Calculated properties

Bi2Sb2Se3Te3, Cl substituting for Te (site 2 of 3) in a sheet, 1 in 6
functional: SevenNet-0+D3(BJ) (machine-learned potential)
ΔE_sub: -1.12 eV

SrB4S7 (Pmn21), La incorporated on the Sr sublattice (La_Sr), 1/4 substitution
functional: GGA-PBEsol
ΔE_sub: 0.75 eV